Simulation summary

Formula; Space group; System; Method; Remark; Result; experiment
HfMoN2; P-6m2; -; WC; -; "density of states within about 0.2 eV of the Fermi level 0.286 states/eV per atom; mean Fermi velocity 2.353 10⁵ m/s"; -
HfO2PbS; P4/mmm; at 12 GPa; PET-OMat-S (machine-learned potential); without LO-TO splitting; highest zone-center phonon 573 cm⁻¹; -
LuInGa2O6; P-3m1; -; GGA-PBEsol; -; hole mass (harmonic mean over directions) 1.984 m_e; -
Co5Fe4Ni; P4/mmm; -; WC; -; "density of states within about 0.2 eV of the Fermi level 0.885 states/eV per atom; spin polarisation near the Fermi level -66.37 %; largest spin moment on one atom 2.788 μB"; -
IrPt; R-3m; +3% biaxial strain in the (10-10) plane; GGA-PBEsol; -; lowest optical phonon at the zone centre (negative if imaginary) 94.86 cm⁻¹; -
YCuCoP2; I-4m2; -1.5% uniaxial strain along [001]; PW91; -; density of states within about 0.2 eV of the Fermi level 0.346 states/eV per atom; -
Co; Im-3m; -; PET-OMat-S (machine-learned potential); doubtful: the cell is unstable against strain in DFT; "elastic constant C11 130.4 GPa; elastic constant C12 192.3 GPa; elastic constant C44 138.1 GPa"; -
ordered SnS1.5Se0.5; P3m1; at 2 GPa; GW (G0W0@LDA); -; calculated band gap 0.77 eV; -
Ta2O5; Pmmn; -1% biaxial strain in the (010) plane; GGA-PBEsol; -; calculated band gap 2.02 eV; unstrained Ta2O5 (phase not stated): band gap = 3.9 eV
Hf3N8Si3; R3; -; GGA-PBEsol; -; static dielectric constant 19.1; -
CN2NbTaV; Amm2; -1.5% biaxial strain in the (010) plane; PET-OMat-S (machine-learned potential); -; "energy relative to the unstrained cell 8.186 meV/atom; mean in-plane stress, positive in tension -8.140 GPa"; -
Ga2SeS; -; sheet, -1% biaxial strain in its plane; DFT-LDA; -; calculated band gap 2.25 eV; -